Calculated properties

crystal & case & method & force pulling the TiO back (at 9.19 fs) [eV/Å] & force pulling the TiO back (at 19.46 fs) [eV/Å] & force pulling the TiO back (at 30.88 fs) [eV/Å] & force pulling the TiO back (at 44.63 fs) [eV/Å] & force pulling the TiO back (at 61.09 fs) [eV/Å] & force pulling the TiO back (at 83.55 fs) [eV/Å] \\
\hline
initially bare TiN(100) surface with N replaced by 2 O (11.2 per nm²) & recoil ejection of TiO from the surface, kick along the outward normal to the group TiO as a whole with ligands that it shared with its neighbours, which has 4 Ti-O and 2 O-Ti bonds to the surface and whose Ti lies 0.44 Å below the highest atom, 0.71 nm² cell at 0 K, one trajectory after a recoil of 11.08 eV & r2SCAN molecular dynamics & 3.09 & 4.11 & 4.22 & 3.63 & 2.51 & 1.33 \\